DFT results

MnPbPd2 [Fm-3m, #225]
functional: DFT (LDA)
computed VBM–CBM gap: 0.00 eV